First-principles data

Compound; Symmetry; Case; Theory; Remark; Result
ordered AlSb0.125As0.875; #216; W interstitial (W_i), ordered alloy; HSE06; "a lower state may be missing; this method missed its lab check on levels"; emission FWHM at 300 K for hole capture in charge state 0 0.22 eV
rhombohedral AlLaO3; -; Ru-on-La substitution (Ru_La); HSE06; -; emission FWHM at 300 K for electron capture in charge state 0 0.67 eV
rhombohedral BaO3Ti; -; Pt interstitial (Pt_i); DD-RSH-CAM; "a lower state may be missing; this method missed its lab check on levels"; emission FWHM at 300 K for electron capture in charge state +3 0.67 eV
Al2MgO4 spinel; #227; Ti-on-Mg substitution (Ti_Mg); HSE06; this method missed its lab check on levels; emission FWHM at 300 K for hole capture in charge state +1 0.87 eV
Dy2O3; Ia-3; Rh on Dy's site, on the 8a site with 6 O neighbours at a mean 2.28 Å; DD-RSH-CAM; -; emission FWHM at 300 K for electron capture in charge state +1 0.66 eV
ordered In0.5Al0.5P; #115; Na-on-Al substitution (Na_Al); DD-RSH-CAM; -; emission FWHM at 300 K for electron capture in charge state -1 0.32 eV
GaAl3P4; P-43m; Bi on Al's site, an ordered alloy; HSE06; -; emission FWHM at 300 K for hole capture in charge state 0 0.24 eV
ferroelectric LiNbO3; #161; Ag interstitial (Ag_i); HSE06; "a lower state may be missing; a less sure level; a charge may not be stable; the guest may have taken a host atom's site; this method missed its lab check on levels"; emission FWHM at 300 K for electron capture in charge state +2 0.74 eV
ordered ZnSe0.25S0.75; #215; Co-on-Zn substitution (Co_Zn), ordered alloy; HSE06; this method missed its lab check on levels; emission FWHM at 300 K for hole capture in charge state -1 0.30 eV